Q: What does r2SCAN+rVV10 give for SiMe4 adsorbed on bare Ti(0001) (adsorbed as the whole molecule, 0.84 per square nanometre) (remark: the slab's magnetism is unchecked; the slab's magnetism is probably much exaggerated)?
A: The minimum C-Ti distance between adsorbate C and surface Ti is 2.85 angstrom, the largest C-H bond length change upon adsorption is 0.015 angstrom and the largest Si-C bond length change upon adsorption is 0.012 angstrom.

Q: What does DFT-LDA give for t-ZrO2:Ga (P42/nmc) with 6.25% Ga on the cation sublattice and 1.56% charge-compensating V_O on the O sublattice (+2% biaxial strain relative to the polar phase's (111) plane, lowest-energy orientation for this phase, one Zr30Ga2O63 SQS cell) (remark: the same calculation in r2SCAN+rVV10 missed its lab check; the tetragonal cell is distorted, and is tetragonal only on average; linear only in small fields)?
A: The average clamped static dielectric constant is 42.4, the static ε^S33 in the film frame, fourfold axis at ~55° to the film normal is 33.1, the lowest eigenvalue of the clamped static dielectric tensor is 21.1, the middle principal static relative permittivity at fixed strain is 45.7 and the maximum principal value of the clamped static dielectric tensor (constant strain) is 60.3.

Q: What does PBE0-D3(BJ)//ωB97X-D3(BJ) give for F atom elimination from InFCl2 upon gas-phase electron capture to leave the InCl2⁻ anion (remark: not checked against measurements)?
A: The thermochemical reaction threshold ΔE(0 K) is 1.09 eV.

Q: What does r²SCAN give for interstitial oxygen in amorphous indium gallium zinc oxide (In:Ga:Zn = 1:2:1) (charge -1, with O bonded to Ga at 1.87 Å, Ga at 1.98 Å) (remark: a learned potential made the glass)?
A: The net charge on that O (Bader partitioning) is -0.91 e.

Q: What does r²SCAN give for P segregant at the Al-terminated Rh(111)/α-Al2O3(0001) coincidence interface (most open Rh site, solute density 1/0.75 nm⁻², coincidence cell 3:1, twist 30°, ε(Al2O3) = -2.2%, -2.2%) (remark: not checked against measurements; an idealized interface, with no sites tried inside the Al2O3; the cell's two interfaces act on each other across the thin layer; the host has moments that may be an artifact)?
A: The segregation energy relative to a substitutional site in bulk Rh (negative = favorable segregation) is -0.17 eV.

Task: estimate the rev-vdW-DF2 result for the (110) face of molybdenum with one iridium atom incorporated substitutionally in its first atomic layer.
Answer: z(Ir) − z(top atoms of clean surface) -0.09 angstrom, off-centre displacement of the iridium atom 0.09 angstrom, nearest Ir–Mo separation 2.63 angstrom, net Bader charge of Ir -1.13 e and maximum relaxation distance of any host atom 0.06 angstrom

Task: estimate the r²SCAN result for an In atom (neighbours O at 2.02, 2.08, 2.09, 2.11 and 2.20 Å; nearest metal In at 3.08 Å; 5.28 Å from the defect) at an O vacancy (charge +1; the missing O was bonded to 2 In and 2 Ga; nearest metals Ga at 1.8 Å, In at 2.5 Å, Ga at 2.6 Å, In at 2.8 Å and Ga at 3.4 Å) in amorphous ternary oxide containing indium and gallium in a mole ratio of 2 to 1 (remark: a learned potential made the glass; it may ionize in a larger cell; this form is never the stable one in HSE06).
Answer: s-projected atomic spin population (PAW sphere) 0.004 electrons, p-projected spin density integrated over the atomic PAW sphere 0.004 electrons and d contribution to the atomic spin moment inside the PAW sphere 0.001 electrons

Task: estimate the r2SCAN+rVV10 result for a polar o-phase (Pca21) ZrO2 (011) film with 6 layers of metal ions and vacuum on both sides (polarized along c, with F⁻ adsorbates on the positive surface and fluorine substituted for oxygen on the negative, each at a coverage of 1 per 38 Å²) (remark: not checked against measurements).
Answer: cation sublattice layer spacing L1–L2 (L1 at the positive face of the polarization P) 1.395 angstrom, cation sublattice layer spacing L2–L3 (L1 at the positive face of the polarization P) 1.997 angstrom, cation sublattice layer spacing L3–L4 (L1 at the positive face of the polarization P) 1.722 angstrom, cation sublattice layer spacing L4–L5 (L1 at the positive face of the polarization P) 1.903 angstrom and cation sublattice layer spacing L5–L6 (L1 at the positive face of the polarization P) 1.606 angstrom

Task: estimate the r2SCAN molecular dynamics result for the recoil ejection of F from the surface of Si(111), with one H on each top Si atom, then modified (added HF: 0.9 per nm²) (kick along the outward normal to the F atom, which has 1 F-Si bond to the surface and is outermost, 1.15 nm² cell at 0 K) (remark: this method missed its lab check on differences between elements' cohesive energies; from the kinematics of one elastic head-on hit from behind, so not a sputtering threshold).
Answer: minimum He ion energy needed to transfer the threshold recoil energy 11.4 eV, minimum Ne ion energy needed to transfer the threshold recoil energy 6.54 eV, minimum Ar ion energy needed to transfer the threshold recoil energy 7.48 eV, minimum Kr ion energy needed to transfer the threshold recoil energy 10.8 eV, minimum Xe ion energy needed to transfer the threshold recoil energy 14.8 eV and electron beam energy at the knock-on threshold 53.8 keV

Task: estimate the ωB97M-V//ωB97X-D3(BJ) result for gaseous ReO2Cl3 (name: trichlorodioxorhenium).
Answer: contribution of chlorine 3p atomic orbitals to the molecular orbital that loses an electron on vertical ionization 98 % and r_rms of the orbital vacated on vertical ionisation 2.0 angstrom

Task: estimate the LAK on r2SCAN geometries result for an In atom (neighbours O at 2.09, 2.18, 2.24, 2.26 and 2.33 Å; H at 1.87 Å; nearest metal In at 3.06 Å; 1.87 Å from the defect) at an O vacancy holding two H (charge 0; as two H on metals; the missing O was bonded to 3 In; nearest metals In at 2.0 Å, In at 2.4 Å, In at 2.5 Å, In at 2.6 Å and In at 3.1 Å) in amorphous 5:1:6 indium-gallium-zinc oxide (remark: such values missed their lab check, which had only other elements; a learned potential made the glass; includes a lasting rearrangement of the glass).
Answer: ¹¹⁵In quadrupole coupling C_Q (eQV_zz/h) -174 MHz and EFG asymmetry parameter η 0.66

Task: estimate the transition-state theory on HSE06-D3(BJ)//r2SCAN+rVV10 result for the reaction O-[C5H13O2Si]* + HfCp2Me2 → O-Hf(C5H5)2Me* + [C5H13O2Si]Me* (HfCp2Me2 = bis(cyclopentadienyl)dimethylhafnium) at a full inhibitor layer of trimethoxy(propyl)silane (bound by Si(nPr)(OMe)3 + H* → SiC5H13O2* + CH4O; 2.5 per nm²), less one molecule per cell, on amorphous HfO2 with 6.7 OH per nm² (1.19 nm² cell, gas at 10 Pa) (remark: not checked against measurements; an unconfirmed saddle; one patch of a glass that a learned potential made; with estimated vibrations).
Answer: base-10 logarithm of the unimolecular rate constant from the adsorbed state in s⁻¹ at 250 °C -11.0

Q: What does PBE0-D3(BJ)//ωB97X-D3(BJ) give for the gas-phase dissociative ionization e⁻ + SiMe3(CH2Ph) → SiMe3⁺ + CH2Ph + 2 e⁻ (remark: not checked against measurements)?
A: The thermochemical reaction threshold ΔE(0 K) is 9.51 eV.

Q: What does PBEsol ΔSCF on r2SCAN+rVV10 geometries give for a surface Al atom (bonded to 3 O, and to Cl of the adsorbate; 0.3 Å above the adsorbate-free surface's top heavy atom) beside reacted SiMeCl3 (split into CH3Cl2Si (on Al and O) and Cl (on Al)) on Al2O3(0001) (α phase, clean surface) (adsorbate coverage of 0.73 per nm²) (remark: its lab check passed, but had no case like this; its calibration, in a metal, may not carry over; other products may be lower)?
A: The BE(Al 2p3/2) relative to E_vac of the surface prior to adsorption (single-line experimental calibration) is 78.72 eV.

Q: What does r2SCAN ΔSCF on r2SCAN+rVV10 geometries give for a surface Al atom (bonded to 6 Ni and 2 Al, and to N of the adsorbate; 0.2 Å above the adsorbate-free surface's top heavy atom; one of 2 alike) beside intact adsorbed SiH(NMe2)3 on bare, unpassivated (110) NiAl (adsorbate coverage of 1.08 per nm²) (remark: its lab check passed, but had no case like this; its calibration, in a metal, may not carry over; at best metastable, as a reacted form is lower)?
A: The Fermi-referenced Al 2p3/2 XPS binding energy calibrated to a single measured peak is 72.67 eV.

Q: What does ωB97M-V//ωB97X-D3(BJ) give for the gas-phase dissociative electron attachment e⁻ + InCl(NMe2)2 → In(NMe2)2 + Cl⁻ (remark: not checked against measurements)?
A: The thermochemical reaction threshold ΔE(0 K) is 0.50 eV.

Q: What does ωB97M-V//ωB97X-D3(BJ) give for the gas-phase dissociative electron attachment e⁻ + NiCl2(py) → NiCl(py) + Cl⁻ (py: pyridine) (remark: not checked against measurements; an electronic state is unsure)?
A: The thermochemical reaction threshold ΔE(0 K) is -0.25 eV.

Task: estimate the r2SCAN + T-matrix and Boltzmann transport result for the point defect As(N) in cubic boron nitride (neutral defects at 1e20 cm⁻³) (remark: this method missed its lab check).
Answer: average rate of phonon scattering by defects at 3 THz 0.67 ns⁻¹, average rate of phonon scattering by defects at 4 THz 2.6 ns⁻¹, average rate of phonon scattering by defects at 6 THz 29 ns⁻¹, average rate of phonon scattering by defects at 8 THz 380 ns⁻¹, average rate of phonon scattering by defects at 12 THz 120 ns⁻¹ and average rate of phonon scattering by defects at 16 THz 110 ns⁻¹

Q: What does r2SCAN+rVV10 on r2SCAN geometries give for interstitial Al in amorphous LaAlO3 (q = +1, EF = Eg/2 above the VBM, average of the lowest-energy sites of all cells) (remark: not checked against measurements; a learned potential made the glass)?
A: The formation energy with μ_Al = E(bulk Al) is -0.60 eV and the formation energy with μ_Al set to the energy of an isolated Al atom is -4.33 eV.

Q: What does transition-state theory on HSE06-D3(BJ)//r2SCAN+rVV10 give for the reaction O-H* + HfCl4 → O-HfCl3* + HCl at a full inhibitor layer of bis(dimethylamino)dimethylsilane (bound by SiMe2(NMe2)2 + H* → SiC4H12N* + C2H7N; 2.1 per nm²), less one molecule per cell, on amorphous SiO2 with 4.1×10¹⁴ OH/cm² (at a gas pressure of 10 Pa, in a 1.45 nm² simulation cell) (remark: not checked against measurements; an unconfirmed saddle; one patch of a glass that a learned potential made; the reference layer relaxed to a lower form; the slab has a lower form; with estimated vibrations)?
A: The Arrhenius activation energy Ea with the adsorbed state as initial state, T = 250 °C is 0.71 eV, the base-10 logarithm of the unimolecular rate constant from the adsorbed state in s⁻¹ at 250 °C is 6.2 and the log10 of the reaction probability per surface collision at 250 °C is -0.4.

Q: What does HSE06 on r2SCAN geometries give for a Ga atom (neighbours O at 1.83, 1.83, 1.85 and 1.85 Å; nearest metal Ga at 3.04 Å; 4.7 Å from the defect) at an O vacancy holding one H (charge 0; as H on metal; the missing O was bonded to 2 Ga and 1 Zn; nearest metals Ga at 1.6 Å, Ga at 2.0 Å, Zn at 2.2 Å, Ga at 3.3 Å and Ga at 3.5 Å) in amorphous ternary oxide containing gallium and zinc in a mole ratio of 1 to 1 (remark: not checked against measurements; a learned potential made the glass; it may ionize in a larger cell; this method's Ga and In couplings were 30 to 70% too small in two measured radicals; the isotropic part lacks core polarization; this form is never the stable one in HSE06)?
A: The isotropic ⁶⁹Ga hyperfine interaction A_iso is 78.0 MHz, the smallest-magnitude principal value of the ⁶⁹Ga hyperfine tensor is 76.0 MHz, the gallium-69 principal hyperfine parameter A of intermediate magnitude is 76.0 MHz and the principal value of A(⁶⁹Ga) with the largest magnitude is 82.0 MHz.

Q: What does LC-ωPBE-D3(BJ)/SMD//B3LYP-D4 give for the HF-aided aqueous reaction of water with the SiO2 model cluster Si(OSiH3)(OH)2-OSiH3 that breaks the Si–O bond (1 M etchant, 3 more waters treated explicitly, associative channel) (remark: this method missed its lab check)?
A: The product-complex free energy at 25 °C, referenced to the free reactants is 40.1 kJ mol⁻¹.

Task: estimate the LAK on r2SCAN geometries result for a Zn atom (neighbours O at 1.91, 1.99 and 1.99 Å; nearest metal Zn at 2.79 Å; 2.22 Å from the defect) at an O vacancy (charge +1; the missing O was bonded to 3 In and 1 Zn; nearest metals In at 1.9 Å, Zn at 2.2 Å, In at 2.5 Å, In at 2.8 Å and In at 2.9 Å) in a-InGaZnO4 (low density, 5.53 g/cc) (remark: a learned potential made the glass; this form is never the stable one in HSE06).
Answer: s-projected atomic spin population (PAW sphere) 0.039 electrons, p-projected spin density integrated over the atomic PAW sphere 0.044 electrons and d contribution to the atomic spin moment inside the PAW sphere 0.015 electrons

Q: What does HSE06 (partly with r2SCAN force constants) + T-matrix and Boltzmann transport give for Au on Mg's site in MgO (Fm-3m) (charge -1, no free-carrier scattering, 1e20 defects/cm³) (remark: the same calculation in r2SCAN missed its lab check on dopants that give free carriers; the defect's scattering is probably a little low; may not be converged in the phonon mesh)?
A: The relative reduction in κph (300 K) is 32 % and the added lattice thermal resistivity Δ(1/κL) at 300 K is 8.4 m K/kW.